YIn(AsO₄)₂ in No. 119, at a temperature of 600 K
functional: r²SCAN
intragranular κ_lat along the a axis (grain size 100 nm): 2.3 W/(m·K)
lattice thermal conductivity along the b axis within a single 100 nm grain: 2.3 W/(m·K)
c-axis lattice thermal conductivity of a single 100 nm grain: 3.1 W/(m·K)

CdZnSe2 in R3m
functional: r²SCAN and r²SCAN+rVV10
highest polar LO phonon frequency: 240 cm⁻¹

Ba₂GeN₂ in No. 64
functional: r²SCAN
one-dimensional r.m.s. amplitude of vibration of barium atoms at 298 K: 0.109 Å
one-dimensional r.m.s. amplitude of vibration of germanium atoms at 298 K: 0.107 Å
one-dimensional r.m.s. amplitude of vibration of nitrogen atoms at 298 K: 0.122 Å

Ba₂TaWO₆ in No. 225
functional: r²SCAN+U
mean on-site interatomic force constant (IFC) for Ba: 105 N/m
mean on-site interatomic force constant (IFC) for Ta: 490 N/m
mean on-site interatomic force constant (IFC) for W: 393 N/m
mean on-site interatomic force constant (IFC) for O: 189 N/m

BaSrMgAsP in No. 36
functional: r²SCAN and r²SCAN+rVV10
static dielectric constant: 15.2

Rh₈Zn₅B₄ in No. 65, mobile holes (h⁺)
functional: r²SCAN + SOC
remark: The undoped crystal's own electrons and holes change the coefficient by 10 μV/K or more up to 10²¹ per cm³ at 300 K, up to 10²¹ at 600 K and up to 10²¹ at 900 K, and the second set's often at heavier doping and lower temperature too. Those values hang on the overlap, and on giving electrons and holes the same relaxation time. r2SCAN can close a real gap
Seebeck coefficient S at T = 600 K and doping concentration 1e+18 cm⁻³: 7 μV K⁻¹
Seebeck coefficient S at T = 600 K and doping concentration 1e+19 cm⁻³: 7 μV K⁻¹
Seebeck coefficient S at T = 600 K and doping concentration 1e+20 cm⁻³: 7 μV K⁻¹
Seebeck coefficient S at T = 600 K and doping concentration 1e+21 cm⁻³: 5 μV K⁻¹

Cd3SeS2 in Fdd2
functional: r²SCAN+rVV10 and r²SCAN
remark: signs depend on the cell's orientation
piezoelectric charge constant (d15): -12.7 pC/N
piezoelectric charge constant (d24): 12.7 pC/N
piezoelectric charge constant (d31): -6.3 pC/N
piezoelectric charge constant (d32): 6.3 pC/N
piezoelectric charge constant (d33): 0.0 pC/N

ordered PtSe₀.₅S₁.₅ in No. 12, electron transport
functional: HSE06 + SOC
peak thermoelectric power factor per relaxation time at 300 K: 21 ×10¹⁰ W/(m K² s)
peak thermoelectric power factor per relaxation time at 600 K: 58 ×10¹⁰ W/(m K² s)
peak thermoelectric power factor per relaxation time at 900 K: 87 ×10¹⁰ W/(m K² s)

CsCu₃S₂ in No. 164
functional: r²SCAN+rVV10
constant-volume specific heat capacity at 298 K: 0.356 kJ/(kg K)

Rb₂UO₂Cl₄·2H₂O in No. 2, mobile holes (h⁺)
functional: r²SCAN + SOC
remark: The holes are so heavy that they may hop rather than move in bands, which the calculation assumes
Seebeck coefficient S at T = 300 K and doping concentration 1e+18 cm⁻³: 687 μV K⁻¹
Seebeck coefficient S at T = 300 K and doping concentration 1e+19 cm⁻³: 489 μV K⁻¹
Seebeck coefficient S at T = 300 K and doping concentration 1e+20 cm⁻³: 292 μV K⁻¹
Seebeck coefficient S at T = 300 K and doping concentration 1e+21 cm⁻³: 100 μV K⁻¹

Cu₂BeSnSe₄ in No. 82, mobile holes (h⁺)
functional: HSE06 + SOC
highest power factor normalised by the relaxation time at 300 K with a Seebeck coefficient of magnitude no less than 100 microvolts per K: 9.1 ×10¹⁰ W/(m K² s)

Cu₂HgSiSe₂S₂ in No. 42, at a temperature of 300 K
functional: r²SCAN
κ_lat (a axis): 1.3 W/(m·K)
κ_lat (b axis): 1.4 W/(m·K)
κph ∥ c: 0.82 W/(m·K)

MgGa₂Se₄ in No. 166
functional: r²SCAN and r²SCAN+rVV10
highest polar LO phonon frequency: 338 cm⁻¹

ordered BaHf₀.₁₂₅Ti₀.₈₇₅O₃ in No. 107
functional: r²SCAN
percent change in lattice parameter a per 1% change in volume: 0.15
percent c-axis strain at 1% volumetric strain: 0.70

scheelite-type SrMoO₄, at a temperature of 300 K
functional: r²SCAN
phonon frequency below which 50% of the heat is carried: 65 cm⁻¹
phonon frequency below which 90% of the heat is carried: 192 cm⁻¹

Ba₃Sc₂S₆ in No. 139, electron transport
functional: r²SCAN + SOC
Seebeck coefficient S at T = 600 K and doping concentration 1e+18 cm⁻³: -582 μV K⁻¹
Seebeck coefficient S at T = 600 K and doping concentration 1e+19 cm⁻³: -384 μV K⁻¹
Seebeck coefficient S at T = 600 K and doping concentration 1e+20 cm⁻³: -187 μV K⁻¹
Seebeck coefficient S at T = 600 K and doping concentration 1e+21 cm⁻³: -52 μV K⁻¹